Calculated properties

Task: estimate the DD-RSH-CAM result for interstitial Co in Ge4Se3S in P-1 (an ordered alloy) (remark: a lower state may be missing; a less sure level; a charge may not be stable; this method missed its lab check on levels).
Answer: zero phonon line (hole capture at charge +1) 1.05 eV, relaxation energy (hole capture at charge +1) 0.68 eV, mean phonon energy (hole capture at charge +1) 12 meV, lower bound on the Huang Rhys factor (hole capture at charge +1) 56.1 and classical barrier to nonradiative capture (hole capture at charge +1) 0.05 eV

Q: What does r2SCAN-D4/SMD//B3LYP-D4 give for the aqueous cleavage of the Si-N bond of SiF2-NH in the ring SiF2NH(SiH2NH) (a cluster model of silicon nitride) by HF2⁻ (3 further explicit waters, etchant at 1 mol/L, associative path) (remark: this method missed its lab check)?
A: The Gibbs energy of the product complex relative to the separated reactants (25 °C) is -159.4 kJ/mol.

Task: estimate the ωB97M(2) with measured sublimation enthalpies result for the reaction Cu(P(CH3)3)Cp(g) + 1/2 CH3CH(CH3)OH(g) → Cu(s) + CpH(g) + P(CH3)3(g) + 1/2 CH3C(CH3)O(g) (remark: the same calculation in ωB97M-V missed its lab check).
Answer: reaction enthalpy at 298 K 0.59 eV

Task: estimate the ωB97M-V//ωB97X-D3(BJ) result for the gas-phase dissociative electron attachment e⁻ + SbMe2(OSiMe3) → SbMe(OSiMe3)⁻ + CH3 (remark: not checked against measurements).
Answer: thermochemical threshold energy at 0 K 1.39 eV

Q: What does DFT (r2SCAN) give for an O vacancy with added 2 H near the interface of SiO2 on the polar faces of 4H-SiC (0.7 Å into the amorphous SiO2 from interface 2, the C face, (000-1), of 4H-SiC against SiO2) (remark: one site in one model; not checked against measurements)?
A: The binding energy (positive if bound) relative to 2 separate atoms of interstitial H 7.0 Å into the 4H-SiC (Fermi level at the VBM of 4H-SiC) is 3.96 eV, the binding energy (positive if bound) relative to 2 separate atoms of interstitial H 7.0 Å into the 4H-SiC (Fermi level at mid-gap of 4H-SiC) is 6.56 eV and the binding energy (positive if bound) relative to 2 separate atoms of interstitial H 7.0 Å into the 4H-SiC (Fermi level at the CBM of 4H-SiC) is 4.33 eV.

Task: estimate the TASK result for a near-interface Ge vacancy, SiO2 on relaxed (001) Si0.25Ge0.75 (4.7 Å into the Si0.25Ge0.75 from interface 2, at a site bonded to 3 Ge + 1 Si) (remark: one site in one model; shallow levels aren't counted; includes a wider rearrangement of the stack; a broken-symmetry spin state).
Answer: stable charge with the Fermi level at the VBM of Si0.25Ge0.75 0.00 e and stable charge with the Fermi level at the CBM of Si0.25Ge0.75 -2 e

Task: estimate the r2SCAN with a full core hole result for an O atom (neighbours Ga at 1.93 Å (which has 6 O), Ga at 1.94 Å (5 O), In at 2.04 Å (5 O)) in amorphous InGaO_x (In/Ga = 3/1) (defect-free, quenched sample 5, 1 eV broadening, energy scale calibrated to ZnO's measured peak) (remark: such values missed their lab check; a learned potential made the glass).
Answer: onset of the O K-edge absorption (where the cross-section reaches 0.25 Mb) 531.85 eV, centroid of the O K-edge absorption (over 528 to 548 eV) 538.72 eV, peak energy of the O K-edge absorption (1st of 2 peaks) 534.5 eV and peak energy of the O K-edge absorption (2nd of 2 peaks) 539.5 eV

Task: estimate the DFT (r2SCAN) result for Hf on Ti's site in amorphous Ti47N33O20 (mean over sites) (remark: not checked against measurements; a learned potential made the glass; sites were chosen for an easy hop of the host's atom).
Answer: binding energy to a neighbouring Ti vacancy (positive if they attract) 0.29 eV, barrier to hop into a neighbouring Ti vacancy 0.92 eV and activation energy of the vacancy hop relative to Ti's own (barrier difference less binding) -0.29 eV

Task: estimate the non-spin-polarized r2SCAN+rVV10//rev-vdW-DF2 result for the reaction AlHCl* → AlH* + Cl* on η2-CuAl(001) (remark: the same calculation in rev-vdW-DF2 missed its lab check; these minima needn't be the lowest).
Answer: forward barrier from the local minimum just before the transition state 0.452 eV and reverse barrier from the local minimum just after the transition state 0.350 eV

Q: What does HSE06//r2SCAN+rVV10 give for the reaction H(surface) + 1/2 Cl2(g) → Cl(surface) + 1/2 H2(g) on Ge(100)-(2×1):H (one H on each dimer atom) with 4.7 H per nm² replaced by Cl (1.28 nm² cell) (remark: r2SCAN+rVV10 missed its lab check on metals)?
A: The mean reaction energy (from zero up to this coverage) is -1.43 eV.

Task: estimate the r2SCAN+rVV10 result for the band of the symmetric N-H stretch of NH2 bonded to Si (one mode per cell) at the reacting site after the step N-H* + HfBr4 → N-HfBr3* + HBr on β-Si3N4(0001) with 6.0 NH2 and 6.0 NH per nm² (1.5 nm² cell) (remark: such values missed their lab check in r2SCAN+rVV10; the product may have lower forms).
Answer: harmonic wavenumber 3498 cm-1, anharmonic wavenumber (Morse estimate) 3341 cm-1 and harmonic wavenumber with D in place of H 2530 cm-1

Q: What does rev-vdW-DF2 give for outward diffusion of N at the Mo(111) surface (the most weakly bound atom of an adsorbed layer of 5.8 N atoms/nm² (3 per cell), with the others left on the surface, from its most stable site 2.15 to 4.3 Å deep to that up to 2.15 Å deep) (remark: not checked against measurements)?
A: The overall barrier (without zero-point energy) is 1.27 eV, the zero-point correction to the barrier is -0.03 eV and the rate prefactor (300 °C) is 7.2e+12 s⁻¹.

Task: estimate the PBEsol on HSE06 geometries result for the F-B pair (F_i–B_Si) in zinc-blende Si0.5Ge0.5 (an ordered alloy, charge -1, spin 1/2, about C3v symmetry, nucleus: Si with 4 Ge at 2.40 to 2.41 Å, 3.83 Å from the atom with the most spin, mean of 3 alike) (remark: this charge is never the stable one; probably depends on the cell's size).
Answer: net spin on the atom (in its Voronoi cell) 0.007 electrons

Q: What does PW6B95-D3(BJ)//ωB97X-D3(BJ) give for the gas-phase ligand-exchange reaction Pt(CH3)2(CO)2 + AlH3 → PtH(CH3)(CO)2 + AlH2(CH3) (remark: not checked against measurements; a lower saddle may exist)?
A: The activation enthalpy at 298 K (from separated reactants, singlet path) is -35.9 kJ/mol.

Q: What does HSE06 on r2SCAN+rVV10 geometries give for an antiparallel bilayer of GaSe-type AlS on GaS in AbbA CbbC stacking (sites lettered from the bottom, anions in capitals, strained to a common lattice) (remark: not checked against measurements)?
A: The valence band maximum relative to the vacuum above (at 0.20 of the way from Γ to K) is -6.527 eV, the share of the valence band maximum on layer 1 from the bottom is 56 %, the share of the valence band maximum on layer 2 from the bottom is 44 %, the conduction band minimum relative to the vacuum above (at M) is -3.949 eV, the share of the conduction band minimum on layer 1 from the bottom is 4 % and the share of the conduction band minimum on layer 2 from the bottom is 96 %.

Task: estimate the r2SCAN+rVV10 result for the reaction AlMe2Cl → AlMeCl* + Me* (dissociative adsorption) on bare monoclinic HfO2(-111) (1.31 nm² cell) (remark: other bonds change too).
Answer: change in the cell's outward dipole (at the transition state, from the surface before the step) -0.21 e Å and change in the cell's outward dipole (with the products adsorbed, from the surface before the step) -0.23 e Å